| formula | space group | theory | remark | net magnetic moment μ [μB per atom] |
|---|---|---|---|---|
| CuGe4O12Tb2 | P-1 | r2SCAN | 4f moments left out; the magnetic order is undecided | 0.00 |
| K2MgSn | P63/mmc | PBE | - | 0.00 |